Calculated properties

crystal & symmetry & case & theory & remark & result \\
\hline
tetragonal CaMgAg₄Au & I4̄m2, tetragonal & - & BEEF-vdW & - & density of states within about 0.4 eV of the Fermi level 0.386 states/eV per atom; energy of mixing from CaMgAg5 and CaMgAu5 in the I-4m2 structure 5.369 meV/atom \\
tetragonal ordered InAs₀.₂Sb₀.₈ (1 0 0) surface & I4̄, tetragonal & 15.2 Å film & WC & doubtful: it includes the strain energy of another functional's geometry & surface energy 0.59 J/m² \\
strontium trisulfide & - & (100)-cut slab, about 13 Å thick, with O for the outermost S & DFT-HSE06 & doubtful: the cells may differ in a second way, such as a distortion that only some of them made, so their differences needn't come from the stated change & calculated band gap 2.79 eV \\
Cd2HgSe3 & P21 & neutral Hg vacancy, 24-atom cell & DFT-PBEsol & doubtful & net spin moment of the cell 0.416 μB; largest spin moment on one atom 0.059 μB \\
rutile tungsten dioxide & P4₂/mnm, tetragonal & - & SOGGA & - & calculated band gap 0.00 eV \\
tetragonal ordered CaSe₀.₈Te₀.₂ (0 0 1) surface & I4/m, tetragonal & 9.0 Å film & PBEsol+D3 & - & electron affinity 2.28 eV \\
monoclinic Mn₂Ir₂Ni₅ & C2/m, monoclinic & - & DFT-r2SCAN & - & density of states within about 0.4 eV of the Fermi level 1.064 states/eV per atom; spin polarisation near the Fermi level -8.58 %; largest spin moment on one atom 3.598 μB \\
tetragonal Mg₃Ru (1 0 0) surface & I4/mmm, tetragonal & 8.2 Å film & HISS & - & density of states within about 0.2 eV of the Fermi level 0.318 states/eV per atom \\
LaIr2Ge & I41/amd & - & DFT-r2SCAN & - & formation energy -0.87 eV per atom \\
TaWMo6 & P4/mmm & neutral Mo vacancy (site 1 of 3), 32-atom cell & DFT-HSE06 & - & density of states within about 0.4 eV of the Fermi level 0.479 states/eV per atom \\
YZn6Ga2 & P4/mmm & Ti substituting for Y, 1 in 4 & DFT-HSE06 & - & density of states within about 0.4 eV of the Fermi level 0.245 states/eV per atom \\
orthorhombic Ba₃Ge₄ (0 1 0) surface & Immm, orthorhombic & 7.5 Å film & PET-MAD-S 1.6 (machine-learned potential) & - & surface energy 0.90 J/m² \\
monoclinic C₃Se₂Cl₄ & P2₁/m, monoclinic & neutral Cl monovacancy (VCl) (site 3 of 3), 36-atom cell, from the pure elements & HSE06+D3(BJ) & doubtful: it includes the strain energy of another functional's geometry & formation energy 2.90 eV \\
AgSnBi & I4mm & (100) surface, 5.0 Å film & DFT-PBEsol & - & surface energy 0.56 J/m² \\
CoGa5 & I4/mcm & Cd substituting for Ga (2-fold site), 1 in 20 & PBEsol+DMFT & - & largest lasting moment of a d shell in the paramagnet 0.124 μB; largest instantaneous moment of a d shell 1.375 μB \\
orthorhombic silicon disulfide (1 0 0) surface & Pna2₁, orthorhombic & 11.7 Å film & DFT-r2SCAN & - & ionization energy 6.54 eV \\